DFT results

HSE06 on r²SCAN+rVV10 geometries gives heavily P-doped γ-InSe (R3m), [P] = 5.3×10²⁰ cm⁻³ (3.12% of Se sites) (layered bulk, q = 0 dopants in a periodic supercell, site adjacent to 3 In on the −z side of its layer, cell fixed at the host r2SCAN+rVV10 lattice, dopant site 3m, spin-orbit coupling not included) (remark: this method missed its lab check; another form is close in energy, and other methods may prefer it) a rigid-band blue shift of the absorption edge of the undoped host at the same hole density of 0.624 eV, a Drude effective mass for an equal density of holes in the rigid bands of the undoped host of 0.529 m_e and an unscreened ħω_p (undoped host, rigid bands, same hole concentration) of 1.18 eV.
HISS gives Ru_Cd in zinc-blende CdTe (M_tot = 4 μ_B at q = 0, M_tot = 3 μ_B at q = -1) (remark: such values missed their lab check) a full width at half maximum of the emission band at 0 K for electron capture at charge 0 of 0.11 eV and a full width at half maximum of the emission band at 0 K for hole capture at charge -1 of 0.11 eV.